Within PBEsol, NbCrPt6 in #187 (remark: doubtful: two programs disagree under PBEsol) is found to have a formation energy of -0.4 eV per atom.